Computed values

| Formula | Symmetry | Case | Method | Remark | Result |
|---|---|---|---|---|---|
| amorphous Ga-Zn-O with Ga:Zn = 1:1 | - | O atom (neighbours Ga at 1.83 Å (which has 4 O), Ga at 1.90 Å (4 O), Ga at 1.93 Å (5 O)), sample 7, generated by quenching, no defect introduced, smeared by 1 eV, energy axis anchored to the peak position measured for ZnO | LAK with a full core hole on r2SCAN geometries | not checked against measurements; a learned potential made the glass | peak cross-section of the O K-edge absorption (1st of 3 peaks) 1.10 Mb; peak cross-section of the O K-edge absorption (2nd of 3 peaks) 1.16 Mb; peak cross-section of the O K-edge absorption (3rd of 3 peaks) 0.68 Mb |
| monoclinic ZrO2 | P21/c | Ga on Zr's site next to N on O's site, charge +1, spin 1/2, on the O site with 3 Zr at a mean 2.09 Å, about C1 symmetry, nucleus: Zr with 7 O at 2.01 to 2.38 Å and 1 N at 2.95 Å, 2.95 Å from the atom with the most spin | HSE06 | this charge is never the stable one; the isotropic part is numerically unsure by about 3 MHz; the isotropic part lacks core polarization | principal ⁹¹Zr hyperfine value (smallest in size) -2.67 MHz; principal ⁹¹Zr hyperfine value (middle in size) -2.87 MHz; principal ⁹¹Zr hyperfine value (largest in size) -7.86 MHz |
| non-crystalline Ga₂O₃ | - | Ga atom (bonded to 4 O and 1 H; to 5 O without the defect; 1.92 Å from the defect) at an O vacancy holding two H (charge +2; as one H on metal and a hydroxyl; the missing O was bonded to 3 Ga; nearest metals Ga at 1.7 Å, Ga at 2.1 Å, Ga at 2.9 Å, Ga at 3.3 Å and Ga at 3.4 Å) | r2SCAN | such values missed their lab check; a learned potential made the glass | quadrupole coupling C_Q of ⁷¹Ga 28.4 MHz; field-gradient asymmetry η 0.37 |
| the aqueous cleavage of the Si-N bond of SiF3-NHSiH3 (a cluster model of silicon nitride) by F⁻ | - | 6 further explicit waters, etchant at 1 mol/L, associative path | LC-ωPBE-D3(BJ)/SMD//B3LYP-D4 | this method missed its lab check; in ωB97M-V/SMD it lies below a neighboring minimum, so is no barrier from that side | Gibbs energy of the fourth transition state relative to the separated reactants (2 H transfers, 25 °C) -17.9 kJ/mol |
| bare Al(111) | - | ordered monolayer of the thiol C11H24OS (R-SH → RS* + ½ H2, R = 11-hydroxyundecyl), 3.63 molecules per nm², 1 per cell | rev-vdW-DF2 | not checked against measurements; a thicker slab binds a little more weakly | reaction energy per molecule (from the uncoated surface and the gas, negative if favourable) -2.19 eV; reaction energy per area (from the uncoated surface and the gas, negative if favourable) -7.9 eV/nm² |
| H-terminated Si(100)-(2×1) (one H per dimer atom) | - | band of the rock of CH3 bonded to C (mixed with the skeletal bend at C bonded to two C and O; 8 modes per cell) at the reacting site after the step Si-H* + Ir(acac)3 → Si-Ir(acac)2* + Hacac, simulation cell of 1.2 nm² | r2SCAN+rVV10 | not checked against measurements; the product may have lower forms | infrared intensity (per cell, field normal to the surface) 11 km/mol |
| 4H-SiC | P63mc | Mg on Si's site next to P on Si's site, 4H polytype, charge +1, spin 1, on the quasi-cubic site of Si and the quasi-cubic site of Si, about C1 symmetry, nucleus: Si with 4 C at 1.85 to 1.89 Å, 3.77 Å from the atom with the most spin | HSE06 | the isotropic part lacks core polarization | isotropic ²⁹Si hyperfine coupling a 14.8 MHz; axial ²⁹Si hyperfine coupling b (A∥ = a + 2b) 0.26 MHz |
| initially bare AlN(10-10), after adsorbing 13.0 Cl per nm² | - | 0.93 nm² cell | r2SCAN+rVV10 | a rebuilt layer, which a real surface needn't reach; from a provisional projection | mean Cl-Al ICOHP (added Cl bonded to 1 Al) -7.13 eV; mean Cl-Al bond order ICOBI (added Cl bonded to 1 Al) 0.86 |
| Si–Si oxidation by HO₂⁻(aq) in silicon modeled as the SiF₃-SiH₂F cluster | - | microsolvated by 3 additional H2O, c(etchant) = 1 mol/L, oxidation in multiple steps | ωB97M-V/SMD//B3LYP-D4 | this method missed its lab check | gas-phase electronic part of the Gibbs energy barrier at 25 °C 56.9 kJ/mol; continuum solvation part of the Gibbs energy barrier at 25 °C -3.9 kJ/mol; zero-point part of the Gibbs energy barrier at 25 °C -10.3 kJ/mol; thermal enthalpy part of the Gibbs energy barrier at 25 °C -2.5 kJ/mol; entropic (-TΔS) part of the Gibbs energy barrier at 25 °C 6.9 kJ/mol |
| OH/H-terminated Ge(100)-(2×1) (one of each per dimer, all OH on the same side of the dimer row) | - | surface O atom (bonded to H, and to C of the adsorbate; donating an H bond to O; 0.7 Å above the adsorbate-free surface's top heavy atom) beside reacted hexafluoroacetylacetone (enol) (turned into C5H3F6O3 (with OH from the slab, on Ge)), θ = 0.78 nm⁻² | r2SCAN+rVV10 | other products may be lower | bond length O-H 0.99 Å; bond length O-C (to the adsorbate) 1.38 Å; hydrogen-bond length from H to its acceptor (donated to O) 1.67 Å |
| wurtzite Al₀.₆₇Sc₀.₃₃N(0001) thin-film capacitor with its top and bottom Ni(111) electrodes shorted together | - | 8-cation-plane film with zigzag chains of the minority cation, fcc Ni strained to the film lattice, abrupt single-domain model, at the interface P points to | r2SCAN+rVV10 | not checked against measurements | distance from the film's outermost cations to the electrode's first plane 2.33 Å; buckling of the electrode's first plane 0.58 Å; Bader charge of the nearer half of the electrode -4.57 e/nm²; mean magnetic moment in the electrode's first plane 0.54 μB; mean Bader charge of the film's outermost N -2.19 e; greatest height of the film's N beyond its outermost cations -0.39 Å |
| zinc blende SiGe | - | interstitial Co atom, an ordered alloy, charge 0, spin 3/2, about Td symmetry, nucleus: Co with 4 Si at 2.44 to 2.45 Å and 6 Ge at 2.80 to 2.81 Å, part of the defect and with the most spin | HSE06 | - | net spin on the atom (in its Voronoi cell) 1.964 electrons; net s spin on the atom (in its PAW sphere) 0.082 electrons; net p spin on the atom (in its PAW sphere) 0.014 electrons; net d spin on the atom (in its PAW sphere) 1.840 electrons |
| BN | F4̄3m, no. 216 | substitutional Ni impurity at the B site, charge -1, spin 1, about Cs symmetry, nucleus: B with 4 N at 1.51 to 1.59 Å, 2.59 Å from the atom with the most spin, mean of 2 alike | PBEsol on HSE06 geometries | - | isotropic ¹¹B hyperfine coupling a -1.54 MHz; axial ¹¹B hyperfine coupling b (A∥ = a + 2b) 1.07 MHz; quadrupole coupling eQVzz/h of ¹¹B -0.52 MHz; net spin on the atom (in its Voronoi cell) 0.006 electrons |
| rutile (TiO₂) | - | substitutional Ru impurity at the Ti site, charge +3, spin 1/2, about Cs symmetry, nucleus: O with 3 Ti at 1.88 to 1.99 Å, 5.45 Å from the atom with the most spin, mean of 4 alike | DD-PBE0 on HSE06 geometries | - | isotropic ¹⁷O hyperfine coupling a -1.79 MHz; axial ¹⁷O hyperfine coupling b (A∥ = a + 2b) -0.20 MHz; quadrupole coupling eQVzz/h of ¹⁷O 1.49 MHz; net spin on the atom (in its Voronoi cell) 0.001 electrons |
| non-crystalline In–Ga–Zn oxide with [In]:[Ga]:[Zn] = 3:1:1 | - | O atom (neighbours Ga at 1.80 Å (which has 4 O), In at 2.04 Å (5 O), In at 2.32 Å (6 O); 3.34 Å from the defect) at an O vacancy holding one H (charge -1; as H on metal; the missing O was bonded to 2 In and 2 Zn; nearest metals Zn at 1.7 Å, In at 2.2 Å, Zn at 2.3 Å, In at 2.6 Å and Zn at 3.7 Å) | LAK ΔSCF on r2SCAN geometries | not checked against measurements; a learned potential made the glass; it may ionize in a larger cell; metals trap two of the electrons, and in HSE06 such forms are almost never as stable as charge +1; without the cell's charged background, about 0.2 eV higher per unit of positive charge | core-level O 1s binding-energy shift (relative to its element's mean in the defect-free film) -0.13 eV |
| amorphous In-Ga-O with In:Ga = 1:2 | - | O atom (neighbours Ga at 1.88 Å (which has 5 O), Ga at 2.08 Å (5 O), In at 2.17 Å (5 O), In at 2.34 Å (5 O); 1.56 Å from the defect) at an O vacancy (charge +2; the missing O was bonded to 2 In and 1 Ga; nearest metals Ga at 2.0 Å, In at 2.1 Å, In at 2.5 Å, In at 3.0 Å and In at 3.2 Å) | LAK with a full core hole on r2SCAN geometries | such values missed their lab check; a learned potential made the glass | shift of the onset of the O K-edge absorption (relative to the same atom without the defect) 0.21 eV; shift of the centroid of the O K-edge absorption (relative to the same atom without the defect) -0.07 eV |